According to PBEsol, La incorporated on the Al sublattice in zinc-blende aluminum phosphide (F-43m) (uncharged) (remark: from a small supercell, whose images affect the defect strongly) has an on-site IFC of La (isotropic) of 9.3 eV/Å².

According to HSE06, La incorporated on the In sublattice in bixbyite indium oxide (Ia-3) (indium site of C2 point symmetry, defect with charge +2 e) has a minimum principal value of the onsite force-constant tensor Φ<sub>ii</sub> of the lanthanum atom of 14.3 eV/Å², an on-site force constant of La along the intermediate principal axis of 18.2 eV/Å² and an on-site spring constant k<sub>max</sub> of lanthanum in the direction of greatest stiffness of 23.7 eV/Å².